* CuCoRu₂ (Pmmm), under biaxial strain of +3% in the (001) plane: PBE (remark: doubtful) D(E) averaged from about 0.2 eV below to about 0.2 eV above EF 1.368 states/eV per atom, mean carrier speed at the Fermi energy 2.920 10⁵ m/s
* wolframite-type WFeO₄: r2SCAN+rVV10 magnetization M 0.67 Bohr magnetons per atom
* TiWO₄ (I4̄m2), under biaxial strain of -2% in the (001) plane: SCAN D(E) averaged from about 0.2 eV below to about 0.2 eV above EF 0.265 states/eV per atom
* Fe3Pt6Ni2Ag (C2/m), -2.4% biaxial strain in the (010) plane: EAM (force field) strain energy per atom 13.90 meV atom⁻¹, mean in-plane normal stress in the tension-positive convention -6.909 GPa
* ordered InP₀.₆As₀.₄ (I4̄m2): PBE (remark: without LO-TO splitting) top zone-centre optical mode 306 cm^-1
* ZnS (P3m1), under biaxial strain of -3.6% in the (0001) plane, other dimensions fixed: PBE strain energy per atom 30.98 meV atom⁻¹, mean in-plane normal stress in the tension-positive convention -7.099 GPa
* Fe2CoPd2Ni3 (C2/m), +1.6% biaxial strain in the (010) plane: PBEsol (remark: doubtful) mean in-plane normal stress in the tension-positive convention 6.667 GPa
* Cu₃AgO₂ (R3̄m): PBEsol (remark: doubtful) average ε∞ 9.503, orientationally averaged refractive index in the long-wavelength limit 3.083
* VHf₂ (P6̄m2): PBEsol mass per unit volume 12.07 g/cm³, average nearest-neighbor distance ⟨dNN⟩ 2.788 angstrom, lattice parameter along the a axis 4.681 angstrom, unit-cell parameter c 2.959 angstrom, average distance from the Hf site to its first coordination shell 3.016 angstrom
* GaInN2 (P-6m2): PET-OMat-S (machine-learned potential) ΔEf 0.06 eV per atom
* Fe2SSe (P-6m2): PBEsol mass per unit volume 7.279 g/cm³, average nearest-neighbor distance ⟨dNN⟩ 2.307 angstrom, lattice parameter along the a axis 3.365 angstrom, unit-cell parameter c 5.180 angstrom, average distance from the Fe site to its 8 nearest neighbors 2.400 angstrom
* Sr2ZrTiO6 (Pmm2): r2SCAN calculated VBM–CBM gap 2.86 eV